compound; case; theory; assured hole density-of-states effective mass (HSE06, without SOC) [mₑ]; smallest direct gap between the top valence band and the next lower band near the valence band maximum (HSE06, no spin-orbit coupling) [eV]
chalcopyrite CuGaS2; carriers: holes; HSE06 hybrid DFT; 0.84; 0.04